First-principles data

## Al3PAsSb (P3m1), neutral Sb vacancy, 24-atom cell, from the pure elements
r2SCAN results
remark: doubtful
formation energy: 3.19 eV

## trigonal ordered Ga0.875Al0.125P (P3m1, trigonal), neutral aluminum-on-phosphorus antisite (site 1 of 8), 48-atom simulation cell, with respect to the elemental phases
PBEsol results
formation energy: 2.97 eV

## Ge3Si (P-1), neutral Si vacancy (next to 4 Ge), 32-atom cell, Ge-rich
PBEsol results
remark: doubtful: it includes the strain energy of another functional's geometry
formation energy: 2.37 eV

## FeSi-type ruthenium monosilicide (P213, cubic), neutral interstitial fluorine, supercell size: 32 atoms, chemical potential limit: Si-rich
LDA results
remark: doubtful: it includes the strain energy of another functional's geometry
formation energy: 1.31 eV

## WMoS2Se2 (P3m1), neutral S vacancy (next to 3 W), under -1.5% of biaxial strain in the (0001) plane, 24-atom cell, from the pure elements
r2SCAN results
remark: doubtful: it includes the strain energy of another functional's geometry
formation energy: 3.14 eV

## orthorhombic TiP2S6 (Fdd2, orthorhombic), neutral titanium interstitial, 36-atom simulation cell, with respect to the elemental phases
rSCAN results
remark: doubtful: it includes the strain energy of another functional's geometry
formation energy: -1.11 eV

## hexagonal TiMoS4 (P-6m2, hexagonal), neutral molybdenum-on-titanium antisite, 24-atom simulation cell, with respect to the elemental phases
PBE+D3(BJ) results
formation energy: 1.38 eV

## GeSi4C (P3m1), neutral Si vacancy (site 4 of 4), 24-atom cell, from the pure elements
r2SCAN+rVV10 results
remark: doubtful: it includes the strain energy of another functional's geometry
formation energy: 1.81 eV